First-principles data

compound & space group & theory & longitudinal speed of sound in a polycrystal [km/s] & transverse speed of sound in a polycrystal [km/s] & elastic Debye temperature [K] \\
\hline
Ca$_{6}$HfS$_{8}$ & Fm$\bar{3}$m, #225 & PET-OMat-S (machine-learned potential) & 5.613 & 3.320 & 377.9 \\